Compound	Space group	System	expt.	Method	Result
PbCO3	R3m, No. 160	gap: own, wavelength: 589, thickness: 500	PbCO3 (cerussite, Pnma): size of the birefringence = 0.274 (single crystal, at 589 nm)	r2SCAN+rVV10	birefringence at 589 nm 0.297; Abbe number 21.9
LiCaP	P4/nmm	gap: own, wavelength: 589, thickness: 500	-	DFT (r2SCAN)	birefringence at 589 nm 0.104
CrWCl6	P2/m	gap: own, wavelength: 589, thickness: 500	-	r2SCAN+U	birefringence at 589 nm 0.242